DFT results

Compound & Space group & Functional & Elastic stiffness coefficient c44 [GPa] & Poisson's ratio from the Hill-averaged bulk and shear moduli & Polycrystalline P-wave velocity [km/s] & S-wave velocity of the polycrystalline material [km/s] & θ_D from elastic constants [K] \\
\hline
Ag2CuTi & P3m1 & PET-OMat-S (machine-learned potential) & 25.52 & 0.389 & 3.960 & 1.689 & 224.6 \\